Calculated properties

clean Si(001)-2×1, reaction SiH3CH3(g) → SiH3* + CH3* (dissociative adsorption; the two halves go to the two atoms of one dimer) at whichever two nearby dimer atoms give the lowest path (bare Si and bare Si), 2.36 nm² cell by rev-vdW-DF2//r2SCAN+rVV10 (remark: r2SCAN+rVV10 missed its lab check on barriers) => activation energy with respect to the adsorbed reactant 1.31 eV, ETS − E(separated reactants) 0.75 eV, reverse activation energy 2.88 eV, energetic span δE, max(Ej − Ei) with state j after state i 1.31 eV
pristine Si0.5Ge0.5(100) with tilted dimers in a p(2×2) arrangement, reaction PH2(tBu) → PH(tBu)* + H* (PH2(tBu) = (tert-butyl)phosphine), A = 1.22 nm² per cell by r2SCAN+rVV10 (remark: this method missed its lab check on barriers; a lower path may exist; one random arrangement of the alloy) => energy barrier with respect to the adsorbed state 0.87 eV, energy of the transition state with respect to the separated reactants -0.92 eV
amorphous SiO2 with 4.1 OH per nm², carrying the product of O-H* + Mo(cht)(CO)3 → O-Mo(CO)3(cht·H)*, reaction Mo(CO)3(cht·H)* + H2 → MoH(CO)3* + cht·H2, 1.45 nm² cell by HSE06-D3(BJ)//r2SCAN+rVV10 (remark: not checked against measurements; one patch of a glass that a learned potential made; the slab has a lower form) => energy barrier with respect to the adsorbed state 1.14 eV, energy of the transition state with respect to the separated reactants 0.97 eV, adsorbed-product state energy with respect to the isolated reactants -0.02 eV, overall energy change of reaction from isolated reactants to isolated products 1.15 eV, overall energy change from isolated reactants to isolated products (with annealing of the surface) 0.80 eV, gaseous product desorption energy 1.17 eV
a-HfO2 with a surface OH coverage of 6.7 per nm², reaction C3H9OSi* + H* → C3H10OSi at a full inhibitor layer of (diethylamino)trimethylsilane (bound by SiMe3(NEt2) + H* → SiC3H9* + C4H11N; 2.5 per nm²), A = 1.19 nm² per cell by HSE06-D3(BJ)//r2SCAN+rVV10 (remark: r2SCAN+rVV10 missed its lab check on layers' densities and losses; one patch of a glass that a learned potential made) => energy barrier 1.25 eV, ΔE_rxn to the adsorbed products 1.13 eV, reaction energy with products at infinite separation 2.10 eV, gaseous product desorption energy 0.97 eV
bare Mo(110) surface, reaction [C4H9S]* + Mo(PhEt)2 → [C4H9S]Mo(PhEt)* + PhEt (Mo(PhEt)2 = bis(ethylbenzene)molybdenum) at a full inhibitor layer of butanethiol (bound by BuSH → C4H9S* + ½ H2; 5.9 per nm²), less one molecule per cell,, A = 1.54 nm² per cell by optB88-vdW//r2SCAN+rVV10 (remark: not checked against measurements; from a constrained structure, not a true saddle; its electronic state is in doubt) => energy barrier with respect to the adsorbed state 5.42 eV
a-Si3N4 with 4.3 NH2/nm² and 4.3 NH/nm², reaction N-H* + Mo(MeCp)(CO)2(NO) → N-Mo(CO)2(NO)* + MeCpH (Mo(MeCp)(CO)2(NO) = dicarbonyl(methylcyclopentadienyl)(nitrosyl)molybdenum), A = 1.16 nm² per cell by HSE06-D3(BJ)//r2SCAN+rVV10 (remark: r2SCAN+rVV10 missed its lab check on barriers; its edge-sharing tetrahedra may be unusually reactive; one patch of a glass that a learned potential made; the slab has a lower form) => energy barrier with respect to the adsorbed state 1.48 eV, energy of the transition state with respect to the separated reactants 0.48 eV
a-TiO2 with a surface OH coverage of 4.1 per nm², reaction TiCl4 → TiCl3* + Cl*, A = 1.46 nm² per cell by ωB97M-V//r2SCAN+rVV10 (remark: r2SCAN+rVV10 missed its lab check on barriers; one patch of a glass that a learned potential made; the adsorbed molecule has a nearly broken bond) => energy barrier with respect to the adsorbed state 0.57 eV